{"formula": "amorphous InGaZnO4 of low density (4.75 g/cm³)", "case": "Zn atom (bonded to 4 O at 1.90 to 2.10 Å), defect-free, quenched sample 4", "xc": "r2SCAN with semicore states", "remark": "such values missed their lab check; a learned potential made the glass", "C_Q (e²qQ/h) of ⁶⁷Zn [MHz]": 16.3}